Ba4 Bi2 O1 (space group I4mm) was studied in r2SCAN, where its density equals 6.16 g/cm³, its energy above competing phases equals -62 meV/atom and its cohesive energy equals 3.93 eV/atom.

Within revTPSS, Au2 N3 Nb4 (space group R3̄m) is found to have a density of 11.45 g/cm³ and a states at Fermi level of 0.41 per eV per atom.

B34 Bi1 Hg1 Sc7 Zr11 (space group P3m1) was studied in r2SCAN, where its density equals 5.88 g/cm³, its energy above competing phases equals 30 meV/atom, its cohesive energy equals 6.59 eV/atom and its states at Fermi level equals 0.21 per eV per atom.

Within r2SCAN, Be4 K1 Ni8 P3 (space group P4/mmm) is found to have a density of 5.42 g/cm³, an energy above competing phases of 64 meV/atom, a cohesive energy of 4.42 eV/atom and a states at Fermi level of 0.39 per eV per atom.

Al1 Re1 Si1 (space group Cmcm) was studied in r2SCAN, where its density equals 9.93 g/cm³ and its cohesive energy equals 5.74 eV/atom.

Within r2SCAN, Ga2 Ge1 Li2 O8 Ti1 (space group R3) is found to have a density of 3.74 g/cm³, an energy above competing phases of 28 meV/atom and a cohesive energy of 5.23 eV/atom.

Li2HfO3 (space group Immm) was studied in r2SCAN, where its density equals 6.77 g/cm³, its energy above competing phases equals 10 meV/atom and its cohesive energy equals 6.00 eV/atom. Measurements on Li2HfO3 (Cc) find a density of 6.54 g/cm³ (directly measured, not X-ray density).

Fe1 Mn1 O4 Y1 (space group P2/m) was studied in r2SCAN, where its density equals 4.94 g/cm³, its energy above competing phases equals 31 meV/atom and its cohesive energy equals 5.89 eV/atom.

Within r2SCAN+rVV10, Ba2AgAs (space group R-3m) is found to have a density of 4.87 g/cm³ and a cohesive energy of 3.47 eV/atom.

Ge1 O5 S1 (space group C2/c) was studied in r2SCAN, where its density equals 3.95 g/cm³, its energy above competing phases equals 25 meV/atom and its cohesive energy equals 4.42 eV/atom.

Within r2SCAN+rVV10, α-LiUO₂(AsO₄) is found to have a density of 5.64 g/cm³, an energy above competing phases of -3 meV/atom and a cohesive energy of 5.52 eV/atom.

Fe1 P1 Se1 (space group P2₁/c) was studied in r2SCAN, where its density equals 6.36 g/cm³, its energy above competing phases equals 126 meV/atom and its cohesive energy equals 3.79 eV/atom. When it is measured, the density is 6.2 g/cm³ (arsenopyrite type, 298 K, X-ray density).

Fe1 Ni1 P6 (space group Pna2₁) was studied in r2SCAN, where its density equals 4.46 g/cm³, its energy above competing phases equals 110 meV/atom and its cohesive energy equals 4.01 eV/atom.

Ba5 Na1 Rb1 Sc4 Sn4 (space group I4mm) was studied in r2SCAN+rVV10, where its density equals 3.97 g/cm³, its energy above competing phases equals 67 meV/atom, its cohesive energy equals 3.46 eV/atom and its states at Fermi level equals 0.59 per eV per atom.

Within r2SCAN+rVV10, In1 Ru2 Ta1 (space group Fm3̄m) is found to have a density of 13.15 g/cm³, an energy above competing phases of -95 meV/atom and a cohesive energy of 6.49 eV/atom.

Within r2SCAN, NaAlSiSe4 (space group I-4) is found to have a density of 3.55 g/cm³, an energy above competing phases of 25 meV/atom and a cohesive energy of 3.70 eV/atom.